monoclinic Mn2O8Ti3 (100) [C2/m, no. 12] by HSE06, as a correction to r²SCAN+U+rVV10 (remark: about 1.2 eV more on a face of like energy) -> ionisation energy calculated with HSE06 5.53 eV, HSE06 electron affinity of the most stable surface 2.46 eV
trigonal CuS4V2 [P3m1, no. 156] by r²SCAN+rVV10 -> mass density 4.35 g/cm3, energy relative to competing phases 92 meV per atom, cohesive energy 4.69 eV atom⁻¹, density of states at the Fermi energy 0.30 per eV per atom [observed: CuS4V2 (spinel, Fd-3m): density = 4.12 g/cm³ (X-ray density)]
rhombohedral Sb [R-3m], (0001) surface by r²SCAN -> vacuum work function 4.25 eV [observed: Sb (R-3m): work function = 4.55 eV (polycrystal, preferred literature value)]
orthorhombic ordered BiTe0.5Se2.5 [Cmcm, no. 63] by r²SCAN+rVV10 -> enthalpy of formation -0.14 eV atom⁻¹
orthorhombic CuHg2Te3 (011) [Imm2, no. 44] by r²SCAN+rVV10 -> surface energy 0.35 J m⁻²
TbSbTe3 [R3m], (0001) surface by r²SCAN+rVV10 -> surface energy 0.19 J m⁻²
rhombohedral nickelic oxide [R-3c, no. 167] by r²SCAN -> magnetization M 0.40 μB/atom
orthorhombic BaInSb [Pnma, no. 62] by r²SCAN+rVV10 -> bulk modulus B0 33 GPa